Computed values

When Ba<sub>2</sub>SrTi<sub>3</sub>O<sub>9</sub> (Cm, monoclinic) is calculated with PBE+U (remark: doubtful), the mean electron effective mass is 0.66 m_e. When Al<sub>2</sub>Se<sub>3</sub> (P6<sub>1</sub>, hexagonal) is calculated with PBE, the density is 3.778 g/cm³, the mean distance to the nearest neighbour is 2.409 Å, the lattice constant a is 6.943 Å, the lattice constant c is 18.38 Å and the mean distance from the Se site to its 3 nearest neighbours is 2.489 Å. Experiment gives Al2Se3 (defect wurtzite, P63mc) a density of 3.91 g/cm³. We ran LDA on ordered In<sub>0.5</sub>Ga<sub>0.5</sub>N (P3m1, trigonal) and found that its formation energy is -0.4 eV/atom. We ran PBE on LiCa<sub>4</sub>GaAs<sub>4</sub> (Cm, monoclinic) (uniaxial [001] strain of +0.8%) (remark: without LO-TO splitting) and found that its highest zone-center phonon frequency is 459 cm-1.